DFT results

gaseous ZnI2⁺, doublet, cation of: zinc diiodide
functional: ωB97X-D3(BJ)
charge on the Zn atom from Hirshfeld population analysis (HPA): 0.52 e
lowest net atomic charge on I from Hirshfeld population analysis: -0.01 e
Hirshfeld charge of the most positive iodine atom: 0.49 e
Hirshfeld spin on Zn: 0.02
minimum Hirshfeld atomic spin population ρs(I): 0.03
highest Hirshfeld atomic spin density on any I atom: 0.95

gaseous Zn(NEt2)2⁺, doublet, cation of: bis(diethylamido)zinc
functional: ωB97X-D3(BJ)
charge on the Zn atom from Hirshfeld population analysis (HPA): 0.58 e
least positive Hirshfeld charge on one diethylamido ligand: -0.06 e
most positive Hirshfeld charge on one diethylamido ligand: 0.48 e
Hirshfeld spin on Zn: 0.03
lowest Hirshfeld spin population on one diethylamido ligand: 0.04
highest Hirshfeld spin population on one diethylamido ligand: 0.94

gaseous Zn(OH)(acac)⁺, doublet, cation of: (acetylacetonato)(hydroxo)zinc
functional: ωB97X-D3(BJ)
charge on the Zn atom from Hirshfeld population analysis (HPA): 0.66 e
Hirshfeld charge of the hydroxo ligand: -0.26 e
acac ligand charge (Hirshfeld): 0.60 e
Hirshfeld spin on Zn: 0.01
integrated spin density on the OH ligand (Hirshfeld partitioning): 0.00
Hirshfeld spin population on the acetylacetonato ligand: 0.98

gaseous Zn(OMe), name: methoxozinc
functional: ωB97X-D3(BJ)
charge on the Zn atom from Hirshfeld population analysis (HPA): 0.35 e
charge on the MeO ligand from Hirshfeld population analysis: -0.35 e
Hirshfeld spin on Zn: 0.86
Hirshfeld spin population on the methoxy ligand: 0.14

gaseous Zn(NMe2)⁻, singlet, anion of: (dimethylamido)zinc
functional: ωB97X-D3(BJ)
charge on the Zn atom from Hirshfeld population analysis (HPA): -0.38 e
Hirshfeld partial charge of the N(CH3)2 ligand: -0.62 e

gaseous ZnCl(NiPr2)⁻, doublet, anion of: chloro(diisopropylamido)zinc
functional: ωB97X-D3(BJ)
charge on the Zn atom from Hirshfeld population analysis (HPA): 0.10 e
charge on the Cl atom from Hirshfeld population analysis (HPA): -0.49 e
Hirshfeld charge on the diisopropylamido ligand: -0.62 e
Hirshfeld spin on Zn: 0.73
Hirshfeld spin on Cl: 0.09
Hirshfeld spin population on the diisopropylamido ligand: 0.18

gaseous ZnCpEt, name: (cyclopentadienyl)(ethyl)zinc
functional: ωB97X-D3(BJ)
charge on the Zn atom from Hirshfeld population analysis (HPA): 0.44 e
Hirshfeld charge of the cyclopentadienyl ligand: -0.22 e
Hirshfeld charge of the ethyl ligand: -0.22 e

gaseous ZnCpMe, name: (cyclopentadienyl)(methyl)zinc
functional: ωB97X-D3(BJ)
charge on the Zn atom from Hirshfeld population analysis (HPA): 0.44 e
Hirshfeld charge of the cyclopentadienyl ligand: -0.22 e
Hirshfeld fragment charge of the CH3 ligand: -0.22 e

gaseous Zn(NEtMe)⁺, triplet, cation of: (ethylmethylamido)zinc
functional: ωB97X-D3(BJ)
remark: the ion is at best metastable
charge on the Zn atom from Hirshfeld population analysis (HPA): 0.55 e
NMeEt ligand charge (Hirshfeld): 0.45 e
Hirshfeld spin on Zn: 0.88
sum of Hirshfeld atomic spin populations over the ethylmethylamido ligand: 1.12

gaseous ZnF(acac)⁻, doublet, anion of: (acetylacetonato)fluorozinc
functional: ωB97X-D3(BJ)
charge on the Zn atom from Hirshfeld population analysis (HPA): 0.54 e
charge on the F atom from Hirshfeld population analysis (HPA): -0.47 e
acac ligand charge (Hirshfeld): -1.08 e
Hirshfeld spin on Zn: 0.01
Hirshfeld spin on F: 0.00
Hirshfeld spin population on the acetylacetonato ligand: 0.99

gaseous ZnH(SiMe3), name: hydrido(trimethylsilyl)zinc
functional: ωB97X-D3(BJ)
charge on the Zn atom from Hirshfeld population analysis (HPA): 0.31 e
partial charge (Hirshfeld) of the lone H on central Zn: -0.20 e
Hirshfeld charge on the trimethylsilyl ligand: -0.11 e

gaseous ZnH(CF3), name: hydrido(trifluoromethyl)zinc
functional: ωB97X-D3(BJ)
charge on the Zn atom from Hirshfeld population analysis (HPA): 0.48 e
charge on the H atom from Hirshfeld population analysis (HPA): -0.15 e
Hirshfeld (stockholder) charge of the trifluoromethyl moiety: -0.33 e

gaseous ZnCl(OEt)⁺, doublet, cation of: chloro(ethoxo)zinc
functional: ωB97X-D3(BJ)
charge on the Zn atom from Hirshfeld population analysis (HPA): 0.74 e
charge on the Cl atom from Hirshfeld population analysis (HPA): -0.16 e
net Hirshfeld charge on the ethoxide ligand: 0.42 e
Hirshfeld spin on Zn: 0.02
Hirshfeld spin on Cl: 0.00
Hirshfeld (stockholder) spin population on the OCH₂CH₃ ligand: 0.97

gaseous Zn(SiH3), name: (silyl)zinc
functional: ωB97X-D3(BJ)
charge on the Zn atom from Hirshfeld population analysis (HPA): 0.14 e
Hirshfeld group charge q(silyl): -0.14 e
Hirshfeld spin on Zn: 0.70
Hirshfeld spin population on the SiH₃ ligand: 0.29

gaseous ZnCl2(NCMe), name: (acetonitrile)dichlorozinc
functional: ωB97X-D3(BJ)
charge on the Zn atom from Hirshfeld population analysis (HPA): 0.49 e
q_Hirshfeld per Cl atom: -0.36 e
Hirshfeld charge on the acetonitrile ligand: 0.23 e

gaseous Zn(OMe)2⁻, doublet, anion of: dimethoxozinc
functional: ωB97X-D3(BJ)
charge on the Zn atom from Hirshfeld population analysis (HPA): 0.09 e
minimum Hirshfeld charge of any OMe ligand: -0.55 e
maximum Hirshfeld charge among the OMe ligands: -0.54 e
Hirshfeld spin on Zn: 0.81
lowest sum of Hirshfeld atomic spin populations over one methoxido ligand: 0.07
maximum Hirshfeld spin on an individual OCH₃ fragment: 0.13

gaseous ZnCl(OSiH3), name: chloro(siloxo)zinc
functional: ωB97X-D3(BJ)
charge on the Zn atom from Hirshfeld population analysis (HPA): 0.64 e
charge on the Cl atom from Hirshfeld population analysis (HPA): -0.28 e
Hirshfeld charge on the siloxo ligand: -0.36 e

gaseous ZnCl(OH), name: chloro(hydroxo)zinc
functional: ωB97X-D3(BJ)
charge on the Zn atom from Hirshfeld population analysis (HPA): 0.59 e
charge on the Cl atom from Hirshfeld population analysis (HPA): -0.29 e
Hirshfeld charge of the hydroxo ligand: -0.30 e

gaseous Zn(CF3)2⁻, doublet, anion of: bis(trifluoromethyl)zinc
functional: ωB97X-D3(BJ)
charge on the Zn atom from Hirshfeld population analysis (HPA): 0.03 e
Hirshfeld charge on each trifluoromethyl ligand: -0.52 e
Hirshfeld spin on Zn: 0.78
Hirshfeld spin population on each trifluoromethyl ligand: 0.11

gaseous ZnEt(vinyl), name: ethyl(vinyl)zinc
functional: ωB97X-D3(BJ)
charge on the Zn atom from Hirshfeld population analysis (HPA): 0.48 e
Hirshfeld charge of the ethyl ligand: -0.23 e
Hirshfeld (stockholder) charge on the ethenyl ligand: -0.26 e

gaseous ZnCl2(C2H4)⁻, doublet, anion of: dichloro(ethylene)zinc
functional: ωB97X-D3(BJ)
charge on the Zn atom from Hirshfeld population analysis (HPA): 0.37 e
q_Hirshfeld per Cl atom: -0.48 e
Hirshfeld charge of the ethene ligand: -0.41 e
Hirshfeld spin on Zn: 0.12
Hirshfeld spin population on each Cl atom: 0.01
Hirshfeld spin population on the ethylene ligand: 0.86

gaseous ZnEt(OtBu)⁺, doublet, cation of: (tert-butoxo)(ethyl)zinc
functional: ωB97X-D3(BJ)
charge on the Zn atom from Hirshfeld population analysis (HPA): 0.63 e
Hirshfeld charge of the ethyl ligand: -0.05 e
t-butoxide ligand charge (Hirshfeld): 0.41 e
Hirshfeld spin on Zn: 0.03
Hirshfeld ρ_spin(C₂H₅): 0.00
Hirshfeld spin density on the OtBu ligand: 0.98

gaseous Zn(OSiMe3)⁻, singlet, anion of: (trimethylsiloxo)zinc
functional: ωB97X-D3(BJ)
charge on the Zn atom from Hirshfeld population analysis (HPA): -0.30 e
Hirshfeld charge on the trimethylsiloxo ligand: -0.70 e

gaseous Zn(NHtBu), name: (tert-butylamido)zinc
functional: ωB97X-D3(BJ)
charge on the Zn atom from Hirshfeld population analysis (HPA): 0.26 e
Hirshfeld charge on the tert-butylamido ligand: -0.26 e
Hirshfeld spin on Zn: 0.82
Hirshfeld spin population on the tert-butylamido ligand: 0.18